Computed values

Within GGA-PBEsol, the point defect $\mathrm{Cu_{Al}}^{0}$ (next to 6 Al, 3 Cu and 2 Pt) in Al$_{3}$CuPt (space group P3m1, no. 156) (30-atom simulation cell, with respect to the elemental phases) is found to have a ΔE$_{f}$ of 0.5 eV.
Within GGA-PBEsol, BiAgOTe (space group P4/nmm, no. 129) (remark: without LO-TO splitting) is found to have a top zone-centre optical mode of 364 cm⁻¹.
N substituting for O in ZrO2 (space group P42/nmc) (12.5% N) was studied in HSE06@PBE (remark: doubtful), where its calculated largest spacing between adjacent energy levels near the Fermi level equals 2.059 eV. Measurements on undoped ZrO2 (tetragonal, P42/nmc) find a band gap of 5.8 eV.
The (10$\bar{1}$0) surface of CdPb$_{2}$S$_{2}$Se (space group P$\bar{3}$m1, no. 164) (14.2-Å-thick slab) was studied in GGA-PBEsol, where its surface formation energy equals 0.4 J/m^2.
Within r2SCAN+D3(BJ), the point defect $\mathrm{Ta_{Ti}}$ in 1T-titanium disulphide (1 of 9 replaced) (remark: doubtful) is found to have a density of electronic states g(E) within roughly 0.4 eV on either side of the Fermi level of 0.206 states/eV per atom.
Within GGA-PBE, the (001) surface of Si (elemental silicon) (8.2-Å-thick slab passivated with hydrogen) is found to have an electron affinity of 3.7 eV.
Within MEAM (force field), NiCo$_{2}$Fe$_{3}$ (space group P4/mmm, no. 123) is found to have a C$_{44}$ of 140.0 GPa.
Within PET-OMAD-S+D3(BJ) (machine-learned potential), As substituting for Se (site 1 of 2) in SnSSe (space group P3m1) (1 in 8) is found to have a substitution energy E$_{sub}$ of 1.5 eV.
The (10$\bar{1}$1) surface of alpha-dititanium trioxide (4.2-Å-thick slab) was studied in GGA-PBEsol, where its ionization energy equals 3.7 eV.
Within r²SCAN, the (001) surface of B27 titanium monosilicide (9.9-Å-thick slab) is found to have a WF of 4.1 eV.
Within revTPSS, the (110) surface of BN (boron nitride) (space group F$\bar{4}$3m, no. 216) (6.4-Å-thick slab) is found to have an electron affinity of 4.3 eV. Experiment gives BN (cubic, F-43m) an electron affinity of -0.3 eV.
Within HSE06, a (11$\bar{2}$0)-oriented film of GeTe (germanium(II) telluride) (film thickness ~13 Å) is found to have a calculated energy band gap of 1.0 eV.
The (11$\bar{2}$0) surface of AlGa$_{3}$As$_{4}$ (space group R3m, no. 160) (6.0-Å-thick slab) was studied in LDA, where its ionization energy equals 5.1 eV.
Within GGA-PBEsol, the (100) surface of AlGaBiInSb$_{4}$ (space group I$\bar{4}$, no. 82) (12.8-Å-thick slab) is found to have an electron affinity of 4.3 eV.
I substituting for Te (3-fold site) in Ni5Te8 (space group P-3m1) (6.25% I) was studied in GGA-PBE, where its density of electronic states g(E) within roughly 0.4 eV on either side of the Fermi level equals 0.625 states/eV per atom.
A neutral Al vacancy in Ga3AlPAs3 (space group Amm2) (32-atom cell, from the pure elements) was studied in LDA (remark: doubtful: it includes the strain energy of another functional's geometry), where its ΔE$_{f}$ equals 3.9 eV.
CuCaF$_{4}$ (space group I4/mcm, no. 140) was studied in GGA-PBE, where its largest single-site spin moment (m$_{max}$) equals 0.714 μ_B.
Be substituting for Zn (next to 1 S and 3 Te) in Cd3Zn2S4Te (space group Cm) (1 in 6) was studied in HSE06@PBE, where its calculated largest spacing between adjacent energy levels near the Fermi level equals 1.513 eV and its calculated energy of the lowest unoccupied state relative to the highest occupied state equals 1.513 eV.
The (110) surface of InCd (space group P4/nmm, no. 129) (6.7-Å-thick slab) was studied in GGA-PBEsol (remark: doubtful: the k-mesh, or the interpolation on it, may be too coarse), where its density of electronic states g(E) within roughly 0.2 eV on either side of the Fermi level equals 0.394 states/eV per atom.
The point defect $\mathrm{Sb_{Ge}}$ (site 2 of 2) in 4H-germanium (space group P6$_{3}$/mmc, no. 194) (1 of 32 replaced) was studied in GGA-PBE, where its lattice constant a equals 4.114 Å, its unit-cell edge length c equals 13.38 Å, its average distance from the dopant site to its 4 nearest neighbors equals 2.678 Å and its atomic volume change ΔΩ/Ω$_{0}$ equals 2.173 %.
The (11$\bar{2}$0) surface of AlScYN$_{3}$ (space group P3m1, no. 156) (8.0-Å-thick slab) was studied in GGA-PBEsol, where its average nearest-neighbor distance equals 2.060 Å, its film thickness t from the outermost nuclear positions equals 6.870 Å and its minimum nearest-neighbour distance equals 1.869 Å.
InCa (space group I4/mmm, no. 139) was studied in PET-OMat-S (machine-learned potential), where its E$_{form}$ equals -0.5 eV atom⁻¹.
Within GGA-PBE, the (11-20) surface of InGaP2 (space group P3m1) (8.1 Å film) is found to have a surface formation energy of 0.5 J/m^2.
W2TiMoSi8 (space group P-1) was studied in SCAN (remark: doubtful: it includes the strain energy of another functional's geometry), where its E$_{form}$ equals -0.3 eV atom⁻¹.